Simulation summary

* monoclinic CuTlF5 (C2/c, monoclinic): r2SCAN shifted to the HSE06 gap E_onset (direct absorption, α = 1/μm) 3.25 eV, calculated optical absorption onset relative to Eg 0.00 eV, E_onset (direct absorption, α = 10/μm) 3.31 eV, α_direct at λ = 589 nm 0.00 per μm, theoretical maximum power conversion efficiency of a 0.5 μm thick solar cell from direct absorption 2.5 %
* monoclinic UZnSr2O6 (P21/c, monoclinic): r2SCAN shifted to the HSE06 gap + spin-orbit coupling E_onset (direct absorption, α = 1/μm) 3.95 eV, calculated optical absorption onset relative to Eg 0.57 eV, E_onset (direct absorption, α = 10/μm) 4.94 eV, α_direct at λ = 589 nm 0.00 per μm, theoretical maximum power conversion efficiency of a 0.5 μm thick solar cell from direct absorption 0.7 %